Computed values

At the r2SCAN+rVV10 level, Bi$_{3}$LaS$_{6}$ in No. 11 (at a temperature of 600 K) shows a Λ$_{median}$ of heat-carrying phonons of 7.8 nm, a median velocity of the phonons responsible for heat conduction of 1.5 km/s and a τ$_{median}$ of heat-conducting phonons of 4.8 ps. At the DFT-r2SCAN level, CaCu2O3 in Pmmn (at 600 K) shows a size of cubic forces relative to harmonic forces in per cent for classical thermal motion of 28, a percentage contribution of four-phonon processes to the scattering of heat-carrying phonons of 13 and a percentage of κ$_{lat}$ carried by phonon coherences of 13.